Simulation summary

compound & case & functional & remark & silicon 2p3/2 ionisation energy referred to the adsorbate-free surface's vacuum level after calibration against a single measured line [eV] & silicon 2p3/2 core-electron binding energy shift (ΔCEBE) from the same level in the substrate [eV] \\
\hline
(2×1)-reconstructed Si(100) surface with each dimer atom capped by one H & surface Si atom (bonded to H and 2 Si, and to C of the adsorbate; 0.1 Å above the adsorbate-free surface's top heavy atom) beside reacted EtCOOH (inserted into a surface Si-Si bond), coverage 0.85 per nm² & PBEsol ΔSCF on r2SCAN+rVV10 geometries & other products may be lower & 104.35 & 0.36 \\